First-principles data

## amorphous MoO3 with 4.1 OH per nm² (a model of molybdenum's native oxide), carrying the product of O-H* + Ru(acac)2(CO)2 → O-Ru(acac)(CO)2* + Hacac, reaction Ru(acac)(CO)2* + H2 → RuH(CO)2* + Hacac, 1.46 nm² cell, gas at 10 Pa
transition-state theory on r²SCAN+rVV10 results
remark: not checked against measurements; a lower path may exist; one patch of a glass that a learned potential made; the precursor's own reaction is doubtful
log10 of the net rate per site in s⁻¹, ignoring competing reactions (150 °C): -18.4
log10 of the net rate per site in s⁻¹, ignoring competing reactions (250 °C): -14.1
log10 of the net rate per site in s⁻¹, ignoring competing reactions (350 °C): -11.1
log10 of the net rate per site in s⁻¹, ignoring competing reactions (450 °C): -9.0